Computed values

[r2SCAN] Sc4ZrC3SbHF (No. 186), (0001) surface plane: specific surface energy = 0.24 J/m^2
[r2SCAN] Pt3W (No. 8), (100) surface plane: specific surface energy = 2.54 J/m^2
[r2SCAN] ordered Mg0.125Zn0.875O (No. 156), (10-10) surface plane: specific surface energy = 1.14 J/m^2
[r2SCAN] pyrochlore Ca2O7Ta2, (111) surface plane: specific surface energy = 1.55 J/m^2
[r2SCAN] BHf2N (No. 187), (10-13) surface plane: specific surface energy = 2.52 J/m^2
[r2SCAN] HfPbS3 (No. 62), (001) surface plane: specific surface energy = 0.15 J/m^2
[r2SCAN] Cr3B2 (Cmmm), (010) surface, no spin: specific surface energy = 3.92 J/m^2
[r2SCAN] RhSn (P213), (210) surface: specific surface energy = 1.19 J/m^2
[r2SCAN] CuLa15O24 (No. 5), (001) surface plane: specific surface energy = 0.81 J/m^2
[r2SCAN+rVV10] α-Hg (No. 166), (11-20) surface plane: specific surface energy = 0.55 J/m^2
[r2SCAN] Ag12Au7IrZn8 (No. 160), (0001) surface plane: specific surface energy = 0.86 J/m^2
[r2SCAN] AlFe3Sb3Ti3 (No. 44), (132) surface plane, spin-restricted (remark: may be polar): specific surface energy = 1.52 J/m^2